At the HSE06 level, B2 RhAl (-3% equibiaxial strain in (110), other strain components zero) shows a D(E) averaged from about 0.2 eV below to about 0.2 eV above EF of 0.160 states/eV per atom, an avg. Fermi velocity vF of 8.250 10⁵ m/s, an E_strained − E_unstrained of 41.72 meV/atom and an average of the two in-plane principal stresses (tension taken as positive) of -18.55 GPa.
According to HSE06, Y₂TiInN in #123 (at the lattice parameters of Y₂HfInN) has a D(E) averaged from about 0.2 eV below to about 0.2 eV above EF of 0.317 states/eV per atom, a spin polarisation near the Fermi level of 34.77 % and a maximum spin magnetic moment on a single atom of 1.105 Bohr magnetons.